Computed values

ScMn₂ [Cmcm] was studied in DFT (r2SCAN), where its mass density equals 5.12 g/cm³, its energy above the lowest-energy combination of other phases equals 7 meV atom⁻¹, its crystal binding energy relative to isolated atoms equals 3.63 eV atom⁻¹ and its Fermi-level density of states equals 0.76 per eV per atom.

Within DFT (r2SCAN), Pt₂Ga [Fm-3m] is found to have a mass density of 15.53 g/cm³, an energy above the lowest-energy combination of other phases of 14 meV atom⁻¹, a crystal binding energy relative to isolated atoms of 5.30 eV atom⁻¹ and a Fermi-level density of states of 0.34 per eV per atom.

Within DFT (r2SCAN), SrAg₄As₂ [R-3m] is found to have a mass density of 7.56 g/cm³, an energy above the lowest-energy combination of other phases of 25 meV atom⁻¹, a crystal binding energy relative to isolated atoms of 3.09 eV atom⁻¹ and a Fermi-level density of states of 0.08 per eV per atom.

Within DFT (r2SCAN), K₂PbH₂S₃ [P1] is found to have a mass density of 3.29 g/cm³, an energy above the lowest-energy combination of other phases of 24 meV atom⁻¹ and a crystal binding energy relative to isolated atoms of 3.08 eV atom⁻¹.

Within r²SCAN+D4, YOBr [R-3m] is found to have a mass density of 4.87 g/cm³.

TiTcRuSb [F-43m] was studied in r²SCAN+rVV10, where its mass density equals 9.51 g/cm³, its energy above the lowest-energy combination of other phases equals 583 meV atom⁻¹, its crystal binding energy relative to isolated atoms equals 5.21 eV atom⁻¹ and its Fermi-level density of states equals 0.91 per eV per atom.

RhAsS [P213] was studied in DFT (r2SCAN), where its mass density equals 7.12 g/cm³, its energy above the lowest-energy combination of other phases equals 7 meV atom⁻¹ and its crystal binding energy relative to isolated atoms equals 4.49 eV atom⁻¹. Measurements on RhAsS (pyrite-type derivative) find a density of 7.22 g/cm³ (298 K, X-ray density).

Within DFT (r2SCAN), CsNa₂As [Fm-3m] is found to have a mass density of 3.67 g/cm³, an energy above the lowest-energy combination of other phases of 98 meV atom⁻¹ and a crystal binding energy relative to isolated atoms of 1.84 eV atom⁻¹.

Within DFT (r2SCAN), KCu₃Te₃ [Pm-3n] is found to have a mass density of 5.34 g/cm³, an energy above the lowest-energy combination of other phases of 35 meV atom⁻¹, a crystal binding energy relative to isolated atoms of 3.11 eV atom⁻¹ and a Fermi-level density of states of 0.58 per eV per atom.

Within DFT (r2SCAN), Na₅Pt₆Ge₆ [Im-3m] is found to have a mass density of 8.88 g/cm³, an energy above the lowest-energy combination of other phases of 99 meV atom⁻¹, a crystal binding energy relative to isolated atoms of 4.13 eV atom⁻¹ and a Fermi-level density of states of 0.40 per eV per atom.

RbNi₂Si₂ [I4/mmm] was studied in DFT (PBEsol), where its mass density equals 4.28 g/cm³ and its Fermi-level density of states equals 0.52 per eV per atom.

KPt₃(CN)₇ [Ama2] was studied in DFT (r2SCAN), where its mass density equals 3.95 g/cm³, its energy above the lowest-energy combination of other phases equals 149 meV atom⁻¹ and its crystal binding energy relative to isolated atoms equals 5.76 eV atom⁻¹.

Within DFT (r2SCAN), DyBO₃ [R-3c] is found to have a mass density of 6.20 g/cm³ and an energy above the lowest-energy combination of other phases of 31 meV atom⁻¹. When DyBO3 (χ-DyBO3 (triclinic), P-1) is measured, the density is 7.113 g/cm³ (polymorph made under high pressure).

Within r²SCAN+rVV10, thoreaulite (SnTa₂O₆) is found to have a mass density of 8.31 g/cm³, an energy above the lowest-energy combination of other phases of -31 meV atom⁻¹ and a crystal binding energy relative to isolated atoms of 6.93 eV atom⁻¹.

RbVCl₃F₃ [R3m] was studied in r²SCAN+rVV10, where its mass density equals 2.82 g/cm³, its energy above the lowest-energy combination of other phases equals 53 meV atom⁻¹ and its crystal binding energy relative to isolated atoms equals 3.85 eV atom⁻¹.

TbAgTe₂ [P-42₁m] was studied in DFT (r2SCAN), where its mass density equals 7.23 g/cm³ and its energy above the lowest-energy combination of other phases equals 3 meV atom⁻¹.